Computed values

## As4Se3Te3 (Cm)
HSE06+D3 results
theoretical minimum vertical band gap: 0.804 eV

## orthorhombic LaSe2 (lanthanum selenide) (Immm), +1.5% biaxial strain parallel to (010)
BLYP results
energy relative to the unstrained structure: 3.038 meV/atom
half-trace of the in-plane stress tensor (compression negative): 0.980 GPa

## orthorhombic CaMg2Se3 (calcium magnesium selenide) (Immm)
r2SCAN+D4 results
hole effective mass mh* harmonically averaged over directions: 0.449 m_e

## orthorhombic AgAuSn8 intermetallic (C222)
HSE12s results
mean atomic volume: 25.5 Å³/atom

## trigonal LiLuSTe (P3m1)
WC results
lowest zone-centre optic mode frequency (negative when imaginary): 85.87 1/cm

## SrPbF6 (R-3), +4.5% shear strain between [1-100] and [11-20]
r2SCAN results
theoretical minimum vertical band gap: 4.626 eV

## AgInSnO4 (I-4)
HSE06 results
theoretical band gap Eg: 1.92 eV

## Cd5ZnSSe5 (R3), +1% biaxial strain in the (0001) plane
HSE06 results
mean atomic volume: 27.7 Å³/atom